First-principles data

Q: What does HSE06 hybrid DFT give for Sc in place of Pt at the interface of PtSi(001) on Si(001) (0.84×10¹⁴ per cm²) (remark: another sort of site lies lower; an idealized interface; the same calculation in r2SCAN failed its lab check)?
A: The energy difference ΔE when replacing Pt in the fourth PtSi atomic layer, measured from the main interface site is 0.00 eV and the energy at the Pt site in bulk PtSi relative to the main interface site is 1.69 eV.

Task: estimate the HSE06 hybrid DFT result for S substituting for Si at the Si(001)/SiO2 interface (graded model) (sheet concentration of 1.69×10¹⁴ atoms/cm²) (remark: another sort of site lies lower; energies inside the oxide are probably several eV too high; a lone dopant may differ; an idealized interface; this method failed its lab check).
Answer: substitutional impurity energy in the bulk of the silicon, referenced to the principal interfacial site 1.24 eV, energy for Si-site substitution in the second atomic layer of Si with respect to the main interfacial site 0.00 eV, ΔE_site (O-substitutional, at interface, main interface site = 0) -1.42 eV and energy at the Si site in bulk SiO2 relative to the main interface site 8.20 eV

Q: What does r2SCAN meta-GGA give for substitutional P on the Si site at the TiSi(001)/Si(111) interface (sheet concentration of 1.95×10¹⁴ atoms/cm²) (remark: the contact is strongly strained; an idealized interface; this method failed its lab check)?
A: The energy on the Si site in the third TiSi atomic layer relative to the main interface site is 0.58 eV and the energy at the Si site in bulk TiSi relative to the main interface site is 0.61 eV.

Task: estimate the r2SCAN meta-GGA result for Be in place of Si at the interface of GaP on Si(001) (1.69×10¹⁴ per cm²).
Answer: substitutional impurity energy in the bulk of the silicon, referenced to the principal interfacial site 1.06 eV, ΔE (substituting for Si in Si atomic layer 7, with respect to the main interfacial site) 1.06 eV, site energy when replacing a host atom in the third silicon atomic layer, with the main interface site taken as zero 1.05 eV, energy for Si-site substitution in the second atomic layer of Si with respect to the main interfacial site 0.73 eV and ΔE vs. main interface site (Si site, atomic layer 1 of Si) 0.00 eV

Task: estimate the HSE06 hybrid DFT result for the GeO2/Ge(001) heterojunction with B replacing an interfacial Ge atom (sheet concentration of 1.55×10¹⁴ atoms/cm²) (remark: energies inside the insulator are largely the cost of charging the slab; a lone dopant may differ; an idealized interface; this method failed its lab check).
Answer: substitutional impurity energy in the bulk of the germanium, referenced to the principal interfacial site 2.44 eV and ΔE_site (Ge-substitutional, at interface, main interface site = 0) 0.00 eV

Task: estimate the HSE06 hybrid DFT result for Sb in place of Si at the interface of C54-TiSi2(111) on Si(001) (1.12×10¹⁴ per cm²) (remark: an idealized interface; the same calculation in r2SCAN failed its lab check).
Answer: substitutional impurity energy in the bulk of the silicon, referenced to the principal interfacial site 1.07 eV, site energy when replacing a host atom in the third silicon atomic layer, with the main interface site taken as zero 0.34 eV, ΔE vs. main interface site (Si site, atomic layer 1 of Si) 0.00 eV and site energy of the impurity at a bulk Si lattice site in C54-phase TiSi2 with respect to the main interface site 1.05 eV

Q: What does r2SCAN meta-GGA give for Ti5Si3(10-11) film on Si(001) substrate, Sc on the Ti site at the interface (sheet concentration of 1.69×10¹⁴ atoms/cm²) (remark: the contact is strongly strained; an idealized interface; this method failed its lab check)?
A: The energy of an interstitial in bulk Si relative to the main interface site is 3.32 eV, the impurity energy on the Ti sublattice in the first atomic plane of Ti5Si3, referenced to the principal interfacial site is 0.00 eV, the energy on the Ti site in the third Ti5Si3 atomic layer relative to the main interface site is 0.62 eV, the energy difference ΔE when replacing Ti in the fourth Ti5Si3 atomic layer, measured from the main interface site is 0.75 eV and the energy at the Ti site in bulk Ti5Si3 relative to the main interface site is 0.74 eV.

Q: What does r2SCAN meta-GGA give for substitutional Pd on the Co site at the CoSi2(001)/Si(001) interface (7-fold model) (sheet concentration of 1.69×10¹⁴ atoms/cm²) (remark: the contact is strongly strained; an idealized interface; this method failed its lab check)?
A: The energy of an interstitial in bulk Si relative to the main interface site is 2.26 eV, the impurity energy on the Co sublattice in the first atomic plane of CoSi2, referenced to the principal interfacial site is 0.00 eV, the energy on the Co site in the third CoSi2 atomic layer relative to the main interface site is 0.47 eV and the energy at the Co site in bulk CoSi2 relative to the main interface site is 0.65 eV.

Q: What does HSE06 hybrid DFT give for Al0.5Ga0.5As on GaAs(001) with Cu incorporated interstitially at the interface (sheet concentration of 1.56×10¹⁴ atoms/cm²)?
A: The ΔE (main interface site → interstitial site in bulk GaAs) is 0.21 eV, the ΔE (main interface site → interfacial interstitial site) is 0.00 eV and the ΔE (main interface site → interstitial site in bulk Al0.5Ga0.5As) is -0.01 eV.

Q: What does r2SCAN meta-GGA give for NiSi2(001)/Si(001) interface with C substituted for Si (sheet concentration of 1.69×10¹⁴ atoms/cm²) (remark: another sort of site lies lower; an idealized interface; this method failed its lab check)?
A: The ΔE (main interface site → interstitial site in bulk NiSi2) is 2.01 eV and the energy at the Si site in bulk NiSi2 relative to the main interface site is 2.41 eV.

Task: estimate the r2SCAN meta-GGA result for substitutional As on the Si site at the TiSi(010)/Si(110) interface (sheet concentration of 1.59×10¹⁴ atoms/cm²) (remark: the contact is strongly strained; an idealized interface; this method failed its lab check).
Answer: substitutional impurity energy in the bulk of the silicon, referenced to the principal interfacial site 1.03 eV, ΔE vs. main interface site (Si site, atomic layer 5 of Si) 0.96 eV, site energy when replacing a host atom in the third silicon atomic layer, with the main interface site taken as zero 0.83 eV, energy for Si-site substitution in the second atomic layer of Si with respect to the main interfacial site 0.49 eV, ΔE vs. main interface site (Si site, atomic layer 1 of Si) 0.00 eV and energy at the Si site in bulk TiSi relative to the main interface site 0.75 eV

Q: What does HSE06 hybrid DFT give for interfacial Te occupying the Si site in the C54-TiSi2(111)/Si(001) contact (sheet concentration of 1.12×10¹⁴ atoms/cm²) (remark: an idealized interface; the same calculation in r2SCAN failed its lab check)?
A: The substitutional impurity energy in the bulk of the silicon, referenced to the principal interfacial site is 2.07 eV, the site energy when replacing a host atom in the third silicon atomic layer, with the main interface site taken as zero is 0.35 eV, the ΔE vs. main interface site (Si site, atomic layer 1 of Si) is 0.00 eV and the site energy of the impurity at a bulk Si lattice site in C54-phase TiSi2 with respect to the main interface site is 1.20 eV.

Task: estimate the HSE06 hybrid DFT result for interfacial Al occupying the Si site in the C54-TiSi2(311)/Si(111) contact (sheet concentration of 1.3×10¹⁴ atoms/cm²) (remark: the contact is strongly strained; an idealized interface; the same calculation in r2SCAN failed its lab check).
Answer: substitutional impurity energy in the bulk of the silicon, referenced to the principal interfacial site 1.55 eV, site energy when replacing a host atom in the third silicon atomic layer, with the main interface site taken as zero 0.77 eV, ΔE vs. main interface site (Si site, atomic layer 1 of Si) 0.00 eV and site energy of the impurity at a bulk Si lattice site in C54-phase TiSi2 with respect to the main interface site 0.55 eV

Q: What does r2SCAN meta-GGA give for Au(001)/InP(001) interface with Ga on the In site (sheet concentration of 1.43×10¹⁴ atoms/cm²) (remark: an idealized interface; this method failed its lab check on Si and Ge)?
A: The energy at the In site in bulk InP relative to the main interface site is 0.01 eV, the energy change on moving the impurity from the main interface site to the In site in the 7th atomic layer of InP is 0.01 eV, the energy on the In site in the third InP atomic layer relative to the main interface site is 0.00 eV and the impurity energy on the In sublattice in the first atomic plane of InP, referenced to the principal interfacial site is 0.32 eV.

Q: What does r2SCAN meta-GGA give for indium substituted for germanium or silicon at the interface of Si0.5Ge0.5 grown on Si(111) (sheet concentration of 1.95×10¹⁴ atoms/cm²) (remark: the alloy is an ordered stand-in)?
A: The relative energy (Ge site in the 2nd atomic layer of Si0.5Ge0.5 vs. main interface site) is 0.02 eV, the relative energy (Si site in the 2nd atomic layer of Si0.5Ge0.5 vs. main interface site) is 0.00 eV, the energy at the Ge site in bulk Si0.5Ge0.5 relative to the main interface site is -0.01 eV and the energy at the Si site in bulk Si0.5Ge0.5 relative to the main interface site is -0.04 eV.

Q: What does r2SCAN meta-GGA give for SiO2/Si(110):La_Si, interface site, abrupt model (sheet concentration of 1.59×10¹⁴ atoms/cm²) (remark: energies inside the insulator are largely the cost of charging the slab; an idealized interface; this method failed its lab check)?
A: The substitutional impurity energy in the bulk of the silicon, referenced to the principal interfacial site is 2.99 eV, the ΔE vs. main interface site (Si site, atomic layer 5 of Si) is 2.95 eV, the site energy when replacing a host atom in the third silicon atomic layer, with the main interface site taken as zero is 2.52 eV, the ΔE vs. main interface site (Si site, atomic layer 1 of Si) is 0.66 eV, the ΔE_site (Si-substitutional, at interface, main interface site = 0) is 0.00 eV and the energy at the Si site in bulk SiO2 relative to the main interface site is 2.81 eV.

Q: What does HSE06 hybrid DFT give for interstitial fluorine at a rough SiO2/Si(001) interface (sheet concentration of 1.69×10¹⁴ atoms/cm²) (remark: another sort of site lies lower; energies inside the insulator are largely the cost of charging the slab; a lone dopant may differ; an idealized interface; this method failed its lab check)?
A: The energy of an interstitial in bulk Si relative to the main interface site is 1.74 eV, the ΔE (main interface site → interfacial interstitial site) is 0.00 eV and the ΔE_site (O-substitutional, at interface, main interface site = 0) is -0.17 eV.

Q: What does HSE06 hybrid DFT give for substitutional C on the Si site at the PdSi(001)/Si(111) interface (sheet concentration of 1.3×10¹⁴ atoms/cm²) (remark: another sort of site lies lower; an idealized interface; the same calculation in r2SCAN failed its lab check)?
A: The substitutional impurity energy in the bulk of the silicon, referenced to the principal interfacial site is 0.49 eV, the site energy when replacing a host atom in the third silicon atomic layer, with the main interface site taken as zero is 0.18 eV, the energy for Si-site substitution in the second atomic layer of Si with respect to the main interfacial site is 0.00 eV, the ΔE vs. main interface site (Si site, atomic layer 1 of Si) is 0.10 eV, the relative energy (Pd site in the 2nd atomic layer of PdSi vs. main interface site) is -0.14 eV and the energy at the Si site in bulk PdSi relative to the main interface site is 2.44 eV.

Task: estimate the r2SCAN meta-GGA result for Ge in place of Si at the interface of Er3Si5(0001) on Si(111) (1.3×10¹⁴ per cm²) (remark: an idealized interface; this method failed its lab check).
Answer: relative energy (Si site in the 2nd atomic layer of Er3Si5 vs. main interface site) 0.02 eV and energy at the Si site in bulk Er3Si5 relative to the main interface site 0.01 eV

Q: What does r2SCAN meta-GGA give for interfacial S occupying the N site in the HfN(111)/GaN(0001) junction (sheet concentration of 2.85×10¹⁴ atoms/cm²) (remark: a lone dopant may differ; an idealized interface; this method failed its lab check on Si and Ge)?
A: The energy at the N site in bulk GaN relative to the main interface site is 0.90 eV, the energy at the N site in the sixth atomic layer of GaN relative to the main interface site is 0.71 eV, the energy difference ΔE when replacing N in the fourth GaN atomic layer, measured from the main interface site is 0.49 eV, the relative energy (N site in the 2nd atomic layer of GaN vs. main interface site) is 0.04 eV, the impurity energy on the N sublattice in the first atomic plane of HfN, referenced to the principal interfacial site is 0.00 eV and the energy at the N site in bulk HfN relative to the main interface site is 1.10 eV.

Task: estimate the r2SCAN meta-GGA result for substitutional Ge on the Si site at the PtSi(110)/Si(111) interface (sheet concentration of 1.3×10¹⁴ atoms/cm²) (remark: an idealized interface; this method failed its lab check).
Answer: substitutional impurity energy in the bulk of the silicon, referenced to the principal interfacial site 0.06 eV, substitutional dopant energy in the sixth silicon atomic layer from the interface, referenced to the primary interface site 0.05 eV, site energy when replacing a host atom in the third silicon atomic layer, with the main interface site taken as zero 0.03 eV, energy for Si-site substitution in the second atomic layer of Si with respect to the main interfacial site 0.02 eV, ΔE vs. main interface site (Si site, atomic layer 1 of Si) 0.00 eV and energy at the Si site in bulk PtSi relative to the main interface site 0.50 eV

Task: estimate the HSE06 hybrid DFT result for CoSi2(110)/Si(110) interface with S substituted for Si (sheet concentration of 1.59×10¹⁴ atoms/cm²) (remark: the contact is strongly strained; an idealized interface; the same calculation in r2SCAN failed its lab check).
Answer: substitutional impurity energy in the bulk of the silicon, referenced to the principal interfacial site 1.63 eV, site energy when replacing a host atom in the third silicon atomic layer, with the main interface site taken as zero 1.04 eV, ΔE vs. main interface site (Si site, atomic layer 1 of Si) 0.00 eV and energy at the Si site in bulk CoSi2 relative to the main interface site 0.51 eV

Task: estimate the r2SCAN meta-GGA result for TiSi(111) film on Si(001) substrate, Sc on the Ti site at the interface (sheet concentration of 1.12×10¹⁴ atoms/cm²) (remark: an idealized interface; this method failed its lab check).
Answer: energy of an interstitial in bulk Si relative to the main interface site 3.70 eV, relative energy (Ti site in the 2nd atomic layer of TiSi vs. main interface site) 0.00 eV, energy on the Ti site in the third TiSi atomic layer relative to the main interface site 0.54 eV and energy at the Ti site in bulk TiSi relative to the main interface site 0.70 eV

Task: estimate the r2SCAN meta-GGA result for H as an interstitial at the interface of Ti5Si3(0001) on Si(111) (1.95×10¹⁴ per cm²) (remark: the contact is strongly strained; an idealized interface; this method failed its lab check).
Answer: energy of an interstitial in bulk Si relative to the main interface site 1.68 eV, ΔE (main interface site → interfacial interstitial site) 0.00 eV and ΔE (main interface site → interstitial site in bulk Ti5Si3) -0.53 eV